| Crystal | Space group | System | Functional | Remark | Result | observed |
|---|---|---|---|---|---|---|
| ordered Mg0.5Zn0.5TaPt2 | R-3m | same cell size and shape as MgHf2Pt4Zn | HSE06 | doubtful: a control may not isolate what it is meant to, or may not be quite as described | electronic DOS in a window of about ±0.2 eV centered on the Fermi energy 0.432 states/eV per atom | - |
| cobalt tungsten fluoride CoWF6 | R-3 | - | PBEsol | - | electronic DOS in a window of about ±0.2 eV centered on the Fermi energy 0.734 states/eV per atom; DOS spin polarization near EF -100 %; maximum spin magnetic moment on a single atom 2.417 Bohr magnetons | - |
| intermetallic AuZn5Ga4 | R-3m | - | SG4 | - | electronic DOS in a window of about ±0.2 eV centered on the Fermi energy 0.300 states/eV per atom | - |
| intermetallic Ti3Co2Cu | P4/mmm | - | BEEF-vdW | - | electronic DOS in a window of about ±0.2 eV centered on the Fermi energy 1.268 states/eV per atom | - |
| yttrium silver silicide Y2Ag5Si2 | P4/mmm | - | rev-vdW-DF2 | - | electronic DOS in a window of about ±0.2 eV centered on the Fermi energy 0.522 states/eV per atom | - |
| TiNiGe | P-62m | -0.8% biaxial strain in the (10-10) plane | optPBE-vdW | - | electronic DOS in a window of about ±0.2 eV centered on the Fermi energy 0.668 states/eV per atom; strain-induced change in total energy 1.365 meV atom⁻¹; average in-plane stress (tensile positive) -1.982 GPa | - |
| isoferroplatinum (FePt3) | - | ε_biax = -1.6% in the (001) plane | SCAN+rVV10 | not the ground state | electronic DOS in a window of about ±0.2 eV centered on the Fermi energy 0.809 states/eV per atom; average Fermi velocity 4.216 10⁵ m/s; DOS spin polarization near EF -20.56 %; maximum spin magnetic moment on a single atom 3.488 Bohr magnetons; strain-induced change in total energy 9.024 meV atom⁻¹; average in-plane stress (tensile positive) -6.109 GPa | unstrained FePt3 (Cu3Au type, Pm-3m): ordered moment = 3.3 μB (for Fe, 0 K, saturation moment) |
| intermetallic MgCo2 | Fd-3m | ↑↑↓↓ | LDA | - | electronic DOS in a window of about ±0.2 eV centered on the Fermi energy 1.809 states/eV per atom; maximum spin magnetic moment on a single atom 0.399 Bohr magnetons; ΔE with respect to the parallel-spin start 69.44 meV per Co atom | - |
| intermetallic Fe2CoPd3 | P2/m | - | WC | - | electronic DOS in a window of about ±0.2 eV centered on the Fermi energy 0.954 states/eV per atom; DOS spin polarization near EF -69.77 %; maximum spin magnetic moment on a single atom 3.028 Bohr magnetons | - |
| platinum cobalt germanide Pt3CoGe4 | Pm | - | HSE06 | - | electronic DOS in a window of about ±0.2 eV centered on the Fermi energy 0.237 states/eV per atom | - |
| intermetallic AuAg4NiSn2 | Amm2 | - | r2SCAN | - | electronic DOS in a window of about ±0.2 eV centered on the Fermi energy 0.371 states/eV per atom | - |
| intermetallic ZrPdPtTl | F-43m | - | OFR2 | - | electronic DOS in a window of about ±0.2 eV centered on the Fermi energy 0.619 states/eV per atom; average Fermi velocity 4.667 10⁵ m/s | - |
| CoPt3Ni2Si3 | Imm2 | +1.5% uniaxial strain along [001] | HSE06 | - | electronic DOS in a window of about ±0.2 eV centered on the Fermi energy 0.417 states/eV per atom | - |
| titanium palladium nickel germanide TiPdNi2Ge2 | P4mm | - | PBEsol | - | electronic DOS in a window of about ±0.2 eV centered on the Fermi energy 1.059 states/eV per atom; DOS spin polarization near EF -1.67 %; G_VRH 41.61 GPa; Hill-averaged Young's modulus 115.4 GPa; C11 196.5 GPa; C12 144.0 GPa | - |
| Mo3Sn | Pm-3n | on the lattice of Cr3Sn | r2SCAN | - | electronic DOS in a window of about ±0.2 eV centered on the Fermi energy 0.370 states/eV per atom | - |
| ZrCo7 | P-6m2 | on the lattice of TiCo7 | BLYP | - | electronic DOS in a window of about ±0.2 eV centered on the Fermi energy 1.226 states/eV per atom; DOS spin polarization near EF -35.73 %; maximum spin magnetic moment on a single atom 1.315 Bohr magnetons | - |
| zirconium niobium silicide Zr2NbSi2 | P4/mbm | uniaxial ε_[110] = -3.6%, ε⊥ = 0 | PBEsol | - | electronic DOS in a window of about ±0.2 eV centered on the Fermi energy 0.404 states/eV per atom; strain-induced change in total energy 25.09 meV atom⁻¹; applied uniaxial stress (σ > 0 for tension) -12.90 GPa | - |
| rhodium palladium silicide Rh4PdSi2 | R-3m | - | AM05 | - | electronic DOS in a window of about ±0.2 eV centered on the Fermi energy 0.620 states/eV per atom | - |
| barium palladium gold phosphide Ba2Pd4AuP3 | P-4m2 | - | HSE06 | - | electronic DOS in a window of about ±0.2 eV centered on the Fermi energy 0.366 states/eV per atom | - |
| Ir2SnPb7 | Cm | +1% biaxial strain in the (001) plane | PBEsol | - | electronic DOS in a window of about ±0.2 eV centered on the Fermi energy 0.454 states/eV per atom; strain-induced change in total energy 2.251 meV atom⁻¹; average in-plane stress (tensile positive) 1.361 GPa | - |
| cadmium tungsten vanadium nitride Cd2WVN4 | P-6m2 | - | AM05 | - | electronic DOS in a window of about ±0.2 eV centered on the Fermi energy 0.351 states/eV per atom; DOS spin polarization near EF -35.52 %; maximum spin magnetic moment on a single atom 0.302 Bohr magnetons | - |
| rutile VO2 | - | uniaxially strained by +1.5% along [110] | PBEsol | - | electronic DOS in a window of about ±0.2 eV centered on the Fermi energy 0.519 states/eV per atom; DOS spin polarization near EF 79.02 %; maximum spin magnetic moment on a single atom 1.021 Bohr magnetons; strain-induced change in total energy 2.965 meV atom⁻¹; applied uniaxial stress (σ > 0 for tension) 6.766 GPa | - |
| rubidium silver nickel fluoride Rb2AgNiF6 | Fm-3m | - | LDA | - | electronic DOS in a window of about ±0.2 eV centered on the Fermi energy 0.168 states/eV per atom; DOS spin polarization near EF 98.92 %; maximum spin magnetic moment on a single atom 0.935 Bohr magnetons | - |
| zirconium palladium selenide Zr6PdSe2 | P-62m | - | N12 | - | electronic DOS in a window of about ±0.2 eV centered on the Fermi energy 0.588 states/eV per atom | - |
| LuN2 | Fm-3m | - | PBEsol+SOC | - | electronic DOS in a window of about ±0.2 eV centered on the Fermi energy 1.264 states/eV per atom | - |
| LaZrCo2Ge2 | P-3m1 | - | PBEsol | - | electronic DOS in a window of about ±0.2 eV centered on the Fermi energy 0.708 states/eV per atom | - |
| tungsten thallium fluoride WTlF6 | R-3 | - | LDA | - | electronic DOS in a window of about ±0.2 eV centered on the Fermi energy 1.969 states/eV per atom | - |
| intermetallic Zr3Ir2Cu | P4/mmm | - | LDA | - | electronic DOS in a window of about ±0.2 eV centered on the Fermi energy 0.708 states/eV per atom | - |
| intermetallic YbPd2Pt | P4/mmm | ε_biax = +1.6% in the (001) plane | LDA | doubtful: the average over energy may be far from the value at the Fermi level itself, and can even change the other way | electronic DOS in a window of about ±0.2 eV centered on the Fermi energy 4.905 states/eV per atom | - |
| intermetallic PtPd2Al | P4/mmm | - | HSE06 | - | electronic DOS in a window of about ±0.2 eV centered on the Fermi energy 0.478 states/eV per atom; average Fermi velocity 5.816 10⁵ m/s | - |
| Ti3AuIn2 | P4/mmm | +3% biaxial strain in the (001) plane | LDA | - | electronic DOS in a window of about ±0.2 eV centered on the Fermi energy 0.961 states/eV per atom | - |
| Sr2In6Cd | P-3m1 | - | WC | - | electronic DOS in a window of about ±0.2 eV centered on the Fermi energy 0.438 states/eV per atom | - |